amorphous HfO2 surface with an OH density of 6.7 nm⁻², reaction C6H6N* + H2O → aniline + OH* at a full inhibitor layer of aniline (bound by aniline + OH* → C6H6N* + H2O; 4.2 per nm²), 1.19 nm² of surface per supercell; ωB97M-V//r2SCAN+rVV10 (remark: r2SCAN+rVV10 missed its lab check on layers' densities and losses; a higher saddle may lie on the way; one patch of a glass that a learned potential made); activation barrier (from the adsorbed state): 0.73 eV; transition-state energy (relative to the separated reactants): -0.27 eV